Computed values

We ran PBEsol on H_O in an amorphous-HfO$_2$ stack with TiN(001) electrodes on both sides (mixed Hf/Ti site (2 Hf, 1 Ti), 1.8 Å from the electrode's outermost plane at interface 1, 8.6×10¹³ cm⁻²) (remark: one site in one model; not checked against measurements) and found that its formation energy at the electrode's Fermi level (against H2 molecules and O2 molecules) is 4.72 eV.
When Al at the Si site in amorphous HfO$_2$ and amorphous SiO$_2$ between TiN(001) electrodes with 1.7 additional O per nm² (9.9 Å from the electrode's outer plane at interface 2 (with the amorphous SiO2) and 0.9 Å from the boundary between the oxides, in the amorphous SiO2, at a site bonded to 4 O, 8.6×10¹³ per cm²) is calculated with HSE06 (remark: one site in one model; includes a wider rearrangement of the stack; a lone defect's would differ; a hybrid's energy for a metal is a doubtful reference; not checked against measurements), the formation energy at the electrode's Fermi level (against fcc Al and Si) is -2.29 eV.
We ran PBEsol on interstitial H in a stack of amorphous Al2O3 between TiN(001) electrodes with 5.2 more O per nm² (3.2 Å inside the electrode from interface 1, 8.6×10¹³ per cm²) (remark: one site in one model; not checked against measurements) and found that its formation energy at the electrode's Fermi level (against H2 molecules) is 2.08 eV.
When Sr incorporated in place of Hf in a stack of (010)-oriented monoclinic HfO$_2$ between (110)-oriented molybdenum electrodes with 5.6 additional O per nm² (2.9 Å from the electrode's outermost atomic layer at interface 1, bonded to 7 O, 9.4×10¹³ cm⁻²) is calculated with PBEsol (remark: one site in one model; not checked against measurements), the formation energy at the electrode's Fermi level (against fcc Sr and hcp Hf) is 1.45 eV.